Relaxed structures from a DFT study of interstitial Fe in HfZrO4 (P21)

They can include metastable forms and reference structures, such as a clean host or a free molecule. Learned potentials proposed many of the starting structures, and made any amorphous part.

A periodic cell (FeHf16O64Zr16, charge +3, atomic moments summing to 1 μB), relaxed in r2SCAN with forces of up to 0.24 eV/Å left:
97
Lattice="-0.0046 0 10.5321 10.0993 0 5.2652 -0.0023 10.1551 5.266" pbc="T T T"
O 2.145 0.665 1.853
Zr 1.22 2.417 2.579
O 2.842 3.316 3.402
O 0.081 1.173 3.816
O 5.187 1.245 3.831
O 0.175 6.309 3.865
O 0.039 3.744 4.343
O 2.745 0.787 4.462
O 7.82 0.778 4.524
O 2.862 5.804 4.642
Hf 3.855 2.52 5.082
Hf 1.174 5.018 5.436
O 2.217 3.195 5.982
O 7.276 3.306 6.004
O 2.187 8.38 5.956
O 4.809 1.245 6.449
O 9.889 1.256 6.434
O 4.862 6.352 6.48
O 4.878 3.791 6.677
O 2.17 0.544 7.077
O 7.159 0.7 7.149
O 0.247 4.006 7.188
O 2.236 5.82 7.23
O 7.167 5.78 7.221
Zr 1.289 2.243 7.738
Zr 6.204 2.496 7.715
Zr 6.229 7.633 7.742
Zr 1.135 7.711 7.679
Zr 4.068 5.112 8.04
Zr 3.838 10.126 8.048
Zr 8.85 5.056 8.16
Fe 1.402 4.835 8.542
O 7.843 3.223 8.64
O 2.736 3.459 8.594
O 2.845 8.313 8.618
O 7.906 8.352 8.613
O 0.227 6.251 9.011
O 0.083 1.247 9.1
O 5.17 1.269 9.136
O 5.209 6.366 9.177
O 5.198 3.803 9.345
O 0.147 8.809 9.286
O 5.187 8.874 9.32
O 0.199 3.844 9.65
O 2.69 0.94 9.661
O 7.802 0.663 9.757
O 2.695 5.693 9.784
O 7.841 5.855 9.85
Hf 8.759 2.377 10.309
Hf 3.855 2.554 10.403
Hf 3.816 7.618 10.373
Hf 8.907 7.6 10.363
Hf 1.121 10.099 10.625
Hf 1.13 0.016 10.653
Hf 6.191 5.086 10.726
Hf 6.178 10.135 10.665
Hf 1.162 5.021 11.083
O 2.119 8.293 11.202
O 7.229 8.379 11.237
O 7.363 3.389 11.329
O 2.251 3.273 11.37
O 4.797 1.271 11.714
O 9.916 1.334 11.695
O 4.784 6.327 11.722
O 9.907 6.338 11.696
O 4.801 8.863 11.893
O 9.879 8.893 11.877
O 4.902 3.792 11.964
O 7.2 0.762 12.372
O 7.132 5.833 12.447
O 2.203 5.879 12.575
Zr 6.221 2.533 13.031
Zr 6.181 7.637 12.976
Zr 1.127 7.67 13.03
Zr 8.744 5.079 13.329
Zr 3.878 10.118 13.321
Zr 8.835 10.091 13.257
Zr 3.895 5.077 13.378
O 7.942 3.259 13.901
O 7.911 8.261 13.863
O 2.85 8.36 13.91
O 5.232 6.347 14.412
O 5.252 3.791 14.619
O 0.157 8.882 14.573
O 5.21 8.884 14.57
O 7.906 5.814 15.115
Hf 3.844 7.598 15.624
Hf 8.88 2.501 15.661
Hf 8.869 7.611 15.652
Hf 6.229 5.071 15.979
Hf 6.139 10.133 15.962
O 7.227 8.36 16.502
O 9.841 6.352 17.05
O 4.847 8.876 17.185
O 9.856 8.917 17.164
O 9.99 3.776 17.49
Zr 8.84 10.152 18.573

A periodic cell (FeHf16O64Zr16, charge +2), relaxed in r2SCAN with forces of up to 0.19 eV/Å left:
97
Lattice="-0.0046 0 10.5321 10.0993 0 5.2652 -0.0023 10.1551 5.266" pbc="T T T"
O 2.204 0.664 1.94
Zr 1.256 2.478 2.536
Zr 3.921 0.011 2.826
O 2.94 3.235 3.386
O 0.141 6.302 3.622
O 5.296 1.241 3.901
O 0.228 1.265 3.918
O 0.219 3.785 4.094
O 2.84 5.835 4.537
O 7.974 0.686 4.597
O 2.876 0.753 4.573
Hf 3.923 2.512 5.135
Hf 1.217 5.038 5.403
O 2.275 3.296 6.007
O 2.223 8.357 5.963
O 7.343 3.307 6.051
O 4.916 1.248 6.477
O 9.956 1.209 6.506
O 4.855 6.326 6.457
O 4.911 3.777 6.705
O 2.2 0.731 7.196
O 7.261 0.701 7.186
O 2.172 5.785 7.164
O 7.254 5.829 7.151
Zr 1.335 7.607 7.739
Zr 6.225 7.608 7.71
Zr 1.246 2.532 7.76
Zr 6.272 2.509 7.754
Zr 8.901 4.975 7.968
Zr 3.883 5.063 8.043
Zr 8.969 0.06 8.122
O 7.913 8.397 8.525
O 2.958 8.371 8.631
O 7.965 3.211 8.665
O 2.9 3.29 8.69
O 5.25 1.25 9.142
O 5.201 6.323 9.115
O 0.235 1.291 9.165
O 5.296 3.798 9.356
O 0.195 3.866 9.368
O 0.2 8.877 9.385
O 5.314 8.858 9.358
O 7.863 5.81 9.716
O 2.735 5.925 9.743
O 2.868 0.736 9.838
O 7.914 0.772 9.854
Hf 8.954 7.551 10.059
Hf 3.953 2.503 10.371
Hf 8.966 2.542 10.404
Hf 3.912 7.621 10.357
Hf 6.249 5.086 10.679
Hf 1.196 10.136 10.713
Hf 6.289 10.146 10.711
Hf 1.324 4.927 10.761
O 2.265 8.391 11.235
O 2.297 3.219 11.305
O 7.409 8.254 11.294
O 7.384 3.427 11.366
O 9.93 6.357 11.452
O 4.886 6.332 11.724
O 4.897 1.258 11.755
O 9.941 1.258 11.76
O 4.928 3.798 11.94
O 4.909 8.888 11.915
O 10.003 3.777 11.96
O 9.93 8.822 12.055
O 7.249 0.728 12.439
O 2.246 5.761 12.434
O 7.312 5.939 12.461
Fe 8.694 7.376 12.535
Zr 1.243 7.597 12.928
Zr 6.232 2.499 13.014
Zr 6.099 7.634 13.043
Zr 8.969 0.036 13.315
Zr 8.832 4.839 13.321
Zr 3.876 10.151 13.332
Zr 3.898 5.036 13.351
O 9.883 6.539 13.925
O 2.925 8.311 13.857
O 7.847 8.412 13.896
O 7.937 3.111 13.969
O 5.227 6.32 14.399
O 5.285 3.779 14.62
O 0.257 8.882 14.562
O 5.23 8.882 14.611
O 7.876 5.753 15.089
Hf 3.878 7.603 15.628
Hf 8.924 7.566 15.627
Hf 8.976 2.49 15.695
Hf 6.246 5.055 15.987
Hf 1.217 10.136 15.968
Hf 6.26 10.126 15.977
O 7.247 8.34 16.461
O 10.037 6.281 16.764
O 10.009 3.719 17.245
O 9.929 8.845 17.212
O 4.879 8.878 17.21

A periodic cell (FeHf16O64Zr16, charge +1, atomic moments summing to 2.9 μB), relaxed in r2SCAN with forces of up to 0.12 eV/Å left:
97
Lattice="-0.0046 0 10.5321 10.0993 0 5.2652 -0.0023 10.1551 5.266" pbc="T T T"
O 2.153 0.643 1.865
Zr 1.153 2.396 2.424
Zr 3.862 0.001 2.785
O 2.843 3.299 3.314
O 0.118 1.238 3.841
O 0.181 6.325 3.832
O 5.2 1.279 3.851
O 0.123 3.796 4.128
O 7.859 0.746 4.545
O 2.786 0.804 4.507
O 2.817 5.78 4.509
Hf 3.846 2.556 5.076
Hf 1.138 0.021 5.402
Hf 6.187 0.006 5.416
Hf 1.14 5.051 5.594
O 2.16 8.321 5.939
O 2.184 3.273 5.992
O 7.248 3.298 5.979
O 9.88 1.244 6.431
O 4.81 1.277 6.437
O 4.816 6.346 6.448
O 4.852 3.809 6.645
O 2.117 0.688 7.166
O 7.167 0.704 7.17
O 2.157 5.817 7.205
O 7.168 5.811 7.171
Zr 6.189 2.535 7.719
Zr 1.153 7.642 7.738
Zr 6.198 7.642 7.713
Zr 1.165 2.511 7.761
Zr 3.839 0.007 8.039
Zr 3.868 5.086 8.057
Zr 8.81 5.056 8.056
O 7.886 3.243 8.611
O 2.87 3.256 8.597
O 2.869 8.338 8.604
O 7.913 8.321 8.598
O 0.14 1.247 9.114
O 5.196 1.267 9.108
O 0.17 6.335 9.121
O 5.223 6.352 9.113
O 5.224 3.811 9.317
O 0.169 8.877 9.315
O 5.215 8.894 9.314
O 0.163 3.792 9.35
O 7.853 0.731 9.81
O 2.808 0.75 9.793
O 2.841 5.821 9.795
O 7.883 5.824 9.828
Hf 3.847 2.536 10.343
Hf 3.845 7.611 10.347
Hf 8.903 7.61 10.348
Hf 8.879 2.51 10.364
Hf 1.164 5.067 10.645
Hf 6.217 5.073 10.678
O 2.181 3.273 11.21
O 7.237 3.279 11.231
O 2.18 8.41 11.204
O 7.244 8.369 11.22
O 4.822 1.268 11.714
O 9.872 1.271 11.716
O 4.885 6.363 11.705
O 9.85 6.35 11.756
O 4.866 3.801 11.914
O 4.842 8.887 11.911
O 9.893 8.88 11.908
O 9.903 3.792 11.99
O 2.3 5.939 12.311
O 7.166 0.694 12.435
O 7.17 5.77 12.461
Zr 1.153 7.711 12.944
Zr 6.224 2.524 12.983
Zr 6.226 7.647 12.97
Zr 8.867 0.005 13.314
Zr 4.027 5.113 13.301
Zr 8.874 5.08 13.341
Zr 8.861 10.13 13.306
Fe 1.458 4.85 13.621
O 7.915 3.228 13.875
O 2.857 8.34 13.869
O 7.929 8.301 13.865
O 5.258 6.372 14.407
O 5.24 3.817 14.574
O 0.161 8.872 14.56
O 5.211 8.889 14.57
O 7.895 5.798 15.112
Hf 8.888 2.529 15.621
Hf 3.838 7.613 15.607
Hf 8.907 7.604 15.627
Hf 1.148 10.121 15.923
Hf 6.179 10.146 15.94
Hf 6.203 5.082 15.968
O 7.219 8.35 16.478
O 9.926 6.346 16.989
O 9.926 3.802 17.243
O 4.824 8.883 17.172
O 9.87 8.901 17.166

A periodic cell (FeHf16O64Zr16, atomic moments summing to 2 μB), relaxed in r2SCAN with forces of up to 0.20 eV/Å left:
97
Lattice="-0.0046 0 10.5321 10.0993 0 5.2652 -0.0023 10.1551 5.266" pbc="T T T"
O 2.33 0.934 1.746
Zr 1.179 2.614 2.413
Zr 3.99 0.025 2.737
O 2.876 3.293 3.337
O 0.16 1.313 3.844
O 0.172 6.368 3.848
O 5.263 1.314 3.861
O 0.182 3.847 4.045
O 2.839 0.75 4.54
O 2.842 5.852 4.531
O 7.914 0.755 4.563
Hf 3.865 2.562 5.067
Hf 6.22 0.035 5.418
Hf 1.177 5.089 5.405
Hf 1.152 0.004 5.571
O 2.188 3.287 5.945
O 7.244 3.299 5.94
O 2.208 8.386 5.922
O 4.841 1.296 6.441
O 9.936 1.294 6.446
O 4.853 6.368 6.442
O 4.858 3.833 6.646
O 2.176 5.78 7.141
O 2.173 0.775 7.205
O 7.196 0.755 7.157
O 7.196 5.794 7.17
Zr 1.177 2.595 7.735
Zr 6.221 2.583 7.711
Zr 1.171 7.589 7.681
Zr 6.249 7.63 7.708
Zr 3.882 0.038 8.044
Zr 8.865 0.019 8.04
Zr 3.871 5.111 8.048
Zr 8.906 5.109 8.049
Fe 1.561 10.011 8.429
O 2.892 3.287 8.598
O 7.928 3.279 8.595
O 7.947 8.332 8.595
O 2.9 8.354 8.601
O 0.19 1.297 9.126
O 5.239 1.297 9.094
O 0.157 6.365 9.107
O 5.23 6.375 9.113
O 0.189 3.839 9.315
O 5.234 3.836 9.322
O 5.282 8.911 9.298
O 0.159 8.915 9.351
O 2.859 0.766 9.783
O 7.894 0.777 9.815
O 7.885 5.845 9.813
O 2.83 5.881 9.796
Hf 8.929 2.57 10.343
Hf 8.917 7.643 10.344
Hf 3.876 7.655 10.339
Hf 3.861 2.557 10.352
Hf 1.182 0.018 10.656
Hf 6.238 0.018 10.666
Hf 1.167 5.125 10.674
Hf 6.214 5.101 10.683
O 7.261 3.313 11.22
O 2.208 3.377 11.192
O 7.249 8.388 11.224
O 2.201 8.379 11.251
O 4.921 1.31 11.677
O 4.841 6.373 11.706
O 9.9 6.362 11.698
O 9.862 1.309 11.764
O 4.866 3.83 11.92
O 9.917 3.838 11.915
O 4.868 8.913 11.9
O 9.891 8.906 11.902
O 2.143 5.809 12.436
O 7.197 5.809 12.436
O 7.196 0.708 12.451
Zr 6.242 2.576 12.973
Zr 1.183 7.629 13.011
Zr 6.217 7.643 12.973
Zr 8.904 0.037 13.335
Zr 3.858 5.108 13.304
Zr 8.901 5.098 13.308
O 7.948 3.259 13.858
O 7.917 8.347 13.865
O 2.897 8.352 13.851
O 5.224 6.37 14.369
O 5.233 3.838 14.573
O 0.195 8.911 14.585
O 5.249 8.914 14.564
O 7.885 5.835 15.078
Hf 8.93 2.565 15.619
Hf 3.877 7.638 15.598
Hf 8.913 7.623 15.617
Hf 6.208 5.096 15.941
O 7.256 8.371 16.482
O 9.892 6.375 16.983
O 9.892 3.842 17.168
O 4.883 8.889 17.151
O 9.903 8.893 17.227

A periodic cell (FeHf16O64Zr16, atomic moments summing to 1.9 μB), relaxed in r2SCAN with forces of up to 0.17 eV/Å left:
97
Lattice="-0.0046 0 10.5321 10.0993 0 5.2652 -0.0023 10.1551 5.266" pbc="T T T"
O 2.161 0.796 1.935
Zr 1.181 2.59 2.478
Zr 3.852 0.016 2.783
O 2.884 3.295 3.354
O 0.142 6.368 3.835
O 0.177 1.292 3.859
O 5.219 1.288 3.85
O 0.179 3.824 4.07
O 2.845 0.772 4.551
O 7.882 0.774 4.557
O 2.879 5.808 4.573
Fe 1.555 7.473 4.689
Hf 3.88 2.557 5.088
Hf 1.166 0.038 5.416
Hf 6.212 0.035 5.434
Hf 1.166 5.042 5.476
O 2.212 3.268 5.987
O 7.246 3.291 5.969
O 2.367 8.557 6.088
O 4.845 1.29 6.465
O 9.882 1.299 6.474
O 4.869 6.351 6.494
O 4.868 3.821 6.67
O 2.144 0.712 7.19
O 7.201 0.725 7.192
O 2.154 5.79 7.214
O 7.215 5.797 7.185
Zr 1.186 2.553 7.744
Zr 6.223 2.558 7.74
Zr 1.192 7.628 7.752
Zr 6.251 7.633 7.753
Zr 3.851 0.02 8.07
Zr 8.921 0.026 8.052
Zr 3.869 5.098 8.074
Zr 8.91 5.09 8.054
O 2.888 3.271 8.619
O 7.932 3.262 8.61
O 2.906 8.337 8.617
O 7.936 8.357 8.606
O 0.168 1.305 9.13
O 5.221 1.29 9.128
O 0.182 6.364 9.116
O 5.233 6.366 9.14
O 0.182 3.827 9.326
O 5.24 3.828 9.335
O 0.206 8.908 9.314
O 5.25 8.911 9.342
O 2.83 0.778 9.815
O 7.906 0.753 9.825
O 2.85 5.841 9.832
O 7.865 5.846 9.82
Hf 3.87 2.555 10.365
Hf 8.916 2.552 10.364
Hf 3.89 7.642 10.359
Hf 8.866 7.626 10.365
Hf 6.24 0.025 10.71
Hf 1.163 0.07 10.73
Hf 1.172 5.076 10.674
Hf 6.207 5.093 10.709
O 2.186 3.287 11.224
O 7.245 3.3 11.232
O 2.228 8.424 11.194
O 7.242 8.403 11.244
O 4.851 1.283 11.724
O 9.904 1.298 11.73
O 4.849 6.372 11.744
O 9.862 6.357 11.739
O 4.856 3.823 11.938
O 9.916 3.816 11.946
O 4.861 8.907 11.94
O 9.955 8.902 11.937
O 7.216 0.735 12.448
O 2.154 5.781 12.423
O 7.196 5.811 12.446
Zr 1.165 7.608 12.843
Zr 6.224 2.561 13
Zr 6.229 7.65 12.996
Zr 8.922 0.03 13.327
Zr 3.868 5.114 13.337
Zr 8.902 5.106 13.326
O 7.927 3.269 13.874
O 2.897 8.315 13.896
O 7.953 8.334 13.856
O 5.268 6.37 14.414
O 5.245 3.831 14.594
O 0.152 8.941 14.617
O 5.277 8.927 14.583
O 7.899 5.822 15.089
Hf 8.911 2.56 15.621
Hf 8.918 7.64 15.607
Hf 4.004 7.639 15.662
Hf 6.234 5.081 15.973
O 7.242 8.355 16.482
O 9.881 6.341 16.947
O 9.872 8.92 17.143
O 9.908 3.826 17.197
O 4.93 8.911 17.225

A periodic cell (FeHf16O64Zr16, charge -1, atomic moments summing to 1.1 μB), relaxed in r2SCAN with forces of up to 0.12 eV/Å left:
97
Lattice="-0.0046 0 10.5321 10.0993 0 5.2652 -0.0023 10.1551 5.266" pbc="T T T"
O 2.158 0.736 1.925
Zr 1.18 2.564 2.459
Zr 3.87 0.06 2.793
O 2.901 3.231 3.368
O 0.201 1.261 3.863
O 5.244 1.291 3.87
O 0.184 6.349 3.87
O 0.214 3.818 4.056
O 2.868 0.741 4.586
O 7.907 0.732 4.567
O 2.826 5.859 4.61
Hf 3.886 2.547 5.129
Hf 1.178 0.003 5.434
Hf 6.237 0.006 5.444
Hf 1.169 5.08 5.462
O 2.176 3.261 5.953
O 7.25 3.271 5.953
O 2.202 8.356 5.993
O 4.868 1.274 6.468
O 9.903 1.269 6.467
O 4.855 6.381 6.507
O 4.848 3.819 6.656
O 2.148 0.707 7.187
O 7.229 0.681 7.186
O 2.141 5.75 7.21
O 7.195 5.781 7.205
Zr 1.163 2.535 7.714
Zr 6.257 2.539 7.696
Zr 6.215 7.635 7.74
Zr 1.216 7.582 7.768
Zr 3.85 0.003 8.075
Zr 8.903 5.088 8.086
Zr 3.862 5.023 8.224
O 2.908 3.164 8.56
O 8.013 3.202 8.576
O 7.946 8.32 8.606
O 2.887 8.423 8.605
O 5.237 1.238 9.114
O 0.177 1.259 9.126
O 0.083 6.346 9.104
O 5.449 3.72 9.22
O 5.236 6.393 9.158
O 0.18 3.791 9.293
O 5.261 8.924 9.32
O 0.193 8.871 9.356
O 2.635 6.089 9.736
O 2.836 0.711 9.831
O 7.909 0.728 9.838
O 7.891 5.821 9.819
Hf 3.907 2.545 10.295
Hf 8.929 2.541 10.347
Hf 3.882 7.699 10.348
Hf 8.922 7.607 10.365
Hf 6.218 0.011 10.697
Hf 1.02 5.079 10.672
Hf 6.171 5.066 10.673
Fe 3.454 4.95 11.064
O 2.169 3.257 11.234
O 7.266 3.275 11.235
O 7.253 8.359 11.233
O 2.218 8.398 11.268
O 4.865 1.294 11.728
O 9.9 1.27 11.727
O 9.89 6.343 11.729
O 4.836 6.407 11.761
O 4.869 3.826 11.927
O 9.898 3.806 11.919
O 4.877 8.918 11.941
O 9.934 8.869 11.965
O 2.129 5.778 12.442
O 7.174 5.79 12.446
O 7.204 0.705 12.461
Zr 6.231 2.548 12.991
Zr 1.187 7.622 13.003
Zr 6.216 7.629 13.004
Zr 8.864 5.077 13.3
Zr 8.932 10.151 13.334
Zr 3.873 5.072 13.468
O 7.938 3.225 13.868
O 2.893 8.315 13.892
O 7.927 8.325 13.879
O 5.262 6.37 14.463
O 5.268 3.804 14.617
O 0.187 8.884 14.615
O 5.238 8.889 14.607
O 7.879 5.796 15.107
Hf 8.915 2.523 15.618
Hf 8.893 7.617 15.624
Hf 3.884 7.63 15.669
Hf 6.193 5.096 16.006
Hf 1.171 10.145 15.984
O 7.234 8.361 16.501
O 9.852 6.373 17.02
O 9.873 3.814 17.173
O 4.861 8.917 17.206
O 9.919 8.89 17.208
Zr 8.913 10.151 18.594

A periodic cell (FeHf16O64Zr16, atomic moments summing to 2 μB), relaxed in r2SCAN with forces of up to 0.20 eV/Å left:
97
Lattice="-0.0046 0 10.5321 10.0993 0 5.2652 -0.0023 10.1551 5.266" pbc="T T T"
O 2.16 0.716 1.914
Zr 1.07 2.539 2.511
O 2.732 3.446 3.503
O 0.174 1.25 3.897
O 5.273 1.267 3.881
O 0.193 6.344 3.862
O 0.137 3.826 4.105
O 2.855 0.744 4.593
O 7.915 0.744 4.559
O 2.852 5.891 4.588
Hf 3.874 2.534 5.127
Hf 6.243 0.005 5.437
Hf 1.194 5.074 5.431
O 2.2 3.284 5.998
O 7.247 3.269 5.951
O 2.231 8.398 5.986
O 4.861 1.272 6.463
O 9.876 1.269 6.482
O 4.868 6.354 6.467
O 4.869 3.814 6.658
O 2.159 0.715 7.195
O 7.212 0.694 7.187
O 2.166 5.802 7.184
O 7.207 5.774 7.189
Zr 1.175 2.554 7.738
Zr 6.253 2.552 7.713
Zr 1.188 7.625 7.734
Zr 6.255 7.615 7.742
Zr 3.88 5.109 8.048
Zr 8.915 5.09 8.075
Zr 3.888 10.106 8.1
O 7.961 3.222 8.595
O 2.884 3.29 8.575
O 2.884 8.295 8.64
O 7.962 8.321 8.611
O 0.191 1.274 9.147
O 5.253 1.253 9.085
O 0.201 6.348 9.136
O 5.241 6.353 9.134
O 0.214 3.813 9.338
O 5.294 3.825 9.282
O 0.204 8.883 9.342
O 5.26 8.877 9.348
O 2.857 0.736 9.797
O 7.9 0.73 9.832
O 2.87 5.803 9.837
O 7.897 5.828 9.828
Hf 3.904 2.518 10.209
Hf 8.918 2.534 10.379
Hf 3.881 7.605 10.375
Hf 8.945 7.617 10.366
Hf 1.179 0.014 10.709
Hf 1.194 5.075 10.714
Hf 6.228 5.084 10.705
Hf 1.178 10.153 10.715
O 2.213 3.26 11.234
O 7.262 3.291 11.231
O 7.275 8.361 11.236
O 2.218 8.366 11.251
O 4.899 1.278 11.697
O 9.906 1.273 11.747
O 9.921 6.35 11.726
O 4.875 6.364 11.738
O 4.896 3.829 11.938
O 4.888 8.886 11.932
O 9.931 8.889 11.936
O 9.918 3.812 11.951
O 7.24 0.707 12.449
O 2.176 5.803 12.446
O 7.227 5.794 12.454
Fe 3.491 2.372 12.615
Zr 6.293 2.535 13.005
Zr 1.197 7.622 13.01
Zr 6.251 7.626 12.996
Zr 8.939 0.004 13.341
Zr 8.937 5.1 13.336
Zr 3.869 10.144 13.301
Zr 8.909 10.146 13.337
Zr 3.877 5.131 13.369
O 7.961 3.27 13.891
O 2.913 8.32 13.875
O 7.961 8.309 13.878
O 5.263 6.358 14.414
O 5.216 3.812 14.602
O 0.213 8.886 14.608
O 5.261 8.891 14.595
O 7.915 5.812 15.108
Hf 8.938 2.548 15.63
Hf 3.886 7.643 15.642
Hf 8.948 7.61 15.636
Hf 6.224 5.078 15.961
Hf 6.24 10.14 15.964
O 7.271 8.351 16.502
O 9.918 6.353 17.007
O 9.891 3.83 17.183
O 4.9 8.879 17.205
O 9.931 8.885 17.211

A periodic cell (FeHf16O64Zr16, atomic moments summing to 1.9 μB), relaxed in r2SCAN with forces of up to 0.18 eV/Å left:
97
Lattice="-0.0046 0 10.5321 10.0993 0 5.2652 -0.0023 10.1551 5.266" pbc="T T T"
O 2.146 0.723 1.957
Zr 1.184 2.562 2.491
Zr 3.862 0.03 2.816
O 2.897 3.268 3.359
O 0.176 1.298 3.86
O 5.226 1.298 3.883
O 0.167 6.379 3.868
O 0.198 3.843 4.053
O 2.844 0.772 4.576
O 7.858 0.78 4.561
O 2.835 5.86 4.557
Hf 3.882 2.574 5.102
Hf 1.165 0.009 5.416
Hf 6.202 0.025 5.45
Hf 1.157 5.125 5.424
O 2.219 3.356 5.936
O 7.233 3.333 5.984
O 2.204 8.352 5.996
O 4.842 1.304 6.486
O 9.854 1.287 6.482
O 4.835 6.377 6.471
O 4.854 3.838 6.682
O 2.146 0.715 7.166
O 7.187 0.742 7.189
O 2.133 5.799 7.197
O 7.19 5.812 7.2
Zr 1.155 2.546 7.588
Zr 6.223 2.583 7.739
Zr 6.213 7.645 7.749
Zr 1.178 7.64 7.754
Zr 3.859 0.047 8.079
Zr 8.896 0.038 8.069
Zr 3.841 5.104 8.079
Zr 8.911 5.113 8.059
O 2.891 3.25 8.638
O 7.947 3.267 8.597
O 7.922 8.349 8.619
O 2.878 8.36 8.627
O 0.129 1.299 9.109
O 0.159 6.392 9.141
O 5.21 6.376 9.137
O 5.26 1.302 9.155
O 5.271 3.859 9.326
O 0.172 8.916 9.335
O 5.229 8.915 9.345
O 0.149 3.871 9.351
O 2.868 0.738 9.849
O 7.892 0.755 9.831
O 7.896 5.842 9.833
O 2.818 5.869 9.822
Fe 1.549 2.396 9.964
Hf 8.91 2.573 10.347
Hf 3.998 2.57 10.405
Hf 3.86 7.642 10.373
Hf 8.905 7.639 10.372
Hf 6.229 0.013 10.715
Hf 6.23 5.112 10.716
Hf 1.151 5.159 10.736
O 7.234 3.288 11.225
O 2.177 8.375 11.233
O 7.236 8.388 11.241
O 2.353 3.491 11.361
O 9.875 1.276 11.691
O 4.84 6.37 11.732
O 9.894 6.385 11.739
O 4.86 1.282 11.768
O 9.861 3.853 11.882
O 4.847 8.911 11.948
O 4.922 3.842 11.968
O 9.908 8.902 11.957
O 7.204 0.73 12.459
O 7.207 5.823 12.455
O 2.144 5.882 12.473
Zr 6.24 2.564 13.027
Zr 6.215 7.649 13.009
Zr 1.168 7.678 13.018
Zr 8.898 0.02 13.329
Zr 3.837 5.103 13.321
Zr 8.912 5.119 13.334
O 7.925 3.291 13.88
O 2.869 8.382 13.894
O 7.918 8.355 13.882
O 5.205 6.374 14.389
O 5.236 3.843 14.616
O 0.164 8.91 14.611
O 5.236 8.917 14.603
O 7.868 5.861 15.098
Hf 8.857 2.559 15.638
Hf 3.867 7.644 15.629
Hf 8.9 7.65 15.629
Hf 6.198 5.121 15.975
Hf 1.153 10.124 16.017
O 7.232 8.378 16.509
O 9.867 6.388 17.015
O 9.94 3.837 17.207
O 4.854 8.909 17.212
O 9.899 8.914 17.206

A periodic cell (FeHf16O64Zr16, charge -1, atomic moments summing to 1.1 μB), relaxed in r2SCAN with forces of up to 0.14 eV/Å left:
97
Lattice="-0.0046 0 10.5321 10.0993 0 5.2652 -0.0023 10.1551 5.266" pbc="T T T"
O 2.129 0.658 1.981
Zr 1.174 2.513 2.321
Zr 3.872 0.023 2.828
O 2.895 3.241 3.332
O 0.188 1.307 3.886
O 5.236 1.295 3.886
O 0.171 6.405 3.867
O 0.181 3.868 4.035
O 2.835 5.846 4.549
O 2.859 0.749 4.588
O 7.869 0.766 4.571
Hf 3.868 2.568 5.08
Hf 1.15 0.033 5.413
Hf 1.148 5.118 5.405
Hf 6.208 0.028 5.46
O 2.212 3.348 5.932
O 7.247 3.311 5.989
O 2.2 8.356 5.978
O 4.822 1.306 6.484
O 4.843 6.373 6.46
O 9.686 1.206 6.588
O 4.854 3.836 6.673
O 2.135 0.719 7.173
O 7.123 0.691 7.231
O 2.14 5.804 7.182
O 7.19 5.811 7.201
Zr 1.16 2.559 7.603
Zr 6.235 2.576 7.721
Zr 1.184 7.646 7.733
Zr 6.218 7.64 7.746
Zr 8.879 0.025 8.112
Zr 3.856 0.051 8.081
Zr 3.847 5.109 8.071
Zr 8.921 5.123 8.067
O 2.902 3.267 8.629
O 7.94 3.271 8.604
O 7.928 8.349 8.614
O 2.885 8.351 8.621
O 0.164 1.314 9.148
O 0.155 6.407 9.133
O 5.213 6.378 9.132
O 5.258 1.303 9.165
O 0.196 3.897 9.312
O 5.278 3.861 9.319
O 0.166 8.918 9.34
O 5.232 8.914 9.346
O 2.865 0.745 9.84
O 7.897 5.85 9.838
O 2.815 5.885 9.806
O 7.885 0.761 9.852
Fe 1.575 2.441 10.006
Hf 8.938 2.584 10.334
Hf 4.011 2.567 10.402
Hf 3.856 7.646 10.373
Hf 8.916 7.654 10.377
Hf 6.219 0.012 10.721
Hf 6.239 5.104 10.715
Hf 1.151 5.186 10.727
Hf 1.126 0.034 10.779
O 7.252 3.285 11.233
O 2.168 8.384 11.223
O 7.228 8.374 11.237
O 2.398 3.571 11.337
O 9.863 1.29 11.721
O 4.84 6.359 11.718
O 9.894 6.377 11.732
O 4.852 1.278 11.778
O 9.871 3.857 11.875
O 4.835 8.904 11.945
O 4.948 3.834 11.97
O 9.898 8.881 11.959
O 7.194 0.715 12.471
O 7.205 5.815 12.461
O 2.146 5.909 12.469
Zr 6.266 2.565 13.038
Zr 6.199 7.639 13.006
Zr 1.165 7.702 13.014
Zr 8.9 0.036 13.347
Zr 3.818 5.072 13.307
Zr 8.916 5.116 13.334
O 7.956 3.278 13.893
O 7.903 8.324 13.889
O 2.876 8.378 13.883
O 5.2 6.357 14.376
O 5.241 3.832 14.611
O 0.164 8.938 14.612
O 5.23 8.913 14.607
O 7.879 5.847 15.106
Hf 3.856 7.634 15.622
Hf 8.898 7.649 15.63
Hf 8.962 2.555 15.667
Hf 6.21 5.096 15.976
O 7.228 8.376 16.508
O 9.869 6.411 17.018
O 9.897 3.881 17.183
O 4.854 8.902 17.215
O 9.891 8.933 17.205
